Task: estimate the r²SCAN+rVV10 result for an antiparallel bilayer of boron phosphide with its upper layer shifted 5/6 of the cell's long diagonal from Ab Ac stacking (sites lettered from the bottom, anions in capitals, Ab Ba is at 1/3) (remark: not checked against measurements).
Answer: energy relative to Ab Ba stacking -17.99 meV per unit cell and interlayer spacing d (between the facing atomic planes) 3.865 angstrom